1. CuFe2O4 (I41/amd), sodium on the copper site (Na_Cu), substitution level 1/4: DFT-PBEsol electronic density of states near the Fermi level (within about 0.4 eV) 0.785 states/eV per atom, spin polarization ratio near the Fermi energy -89.82 %, total spin moment ms of the cell 12 μB, maximum atom-resolved spin moment 1.345 μB
2. CuGaGe2O6 (R3), antimony on the germanium site (Sb_Ge) (site 1 of 2), substitution level 1/8: DFT-PBE electronic density of states near the Fermi level (within about 0.4 eV) 0.143 states/eV per atom
3. Ba2RuNbO6 (P4/mmm): DFT-r2SCAN electronic density of states near the Fermi level (within about 0.4 eV) 0.222 states/eV per atom, spin polarization ratio near the Fermi energy -57.84 %, maximum atom-resolved spin moment 0.917 μB
4. ordered Zr2In0.5Ga0.5 (P-6m2): DFT-r2SCAN electronic density of states near the Fermi level (within about 0.4 eV) 0.878 states/eV per atom
5. 211 MAX phase V2AlC, chlorine on the carbon site (Cl_C), 25% Cl-doped: WC electronic density of states near the Fermi level (within about 0.4 eV) 0.678 states/eV per atom
6. TaNbCN (P-6): DFT-r2SCAN electronic density of states near the Fermi level (within about 0.4 eV) 0.371 states/eV per atom
7. TiW (P21/m), neutral Ti vacancy, 32-atom cell: DFT-PBEsol electronic density of states near the Fermi level (within about 0.4 eV) 1.216 states/eV per atom
8. NbW3Si3Ge (Pmm2): rSCAN electronic density of states near the Fermi level (within about 0.4 eV) 0.559 states/eV per atom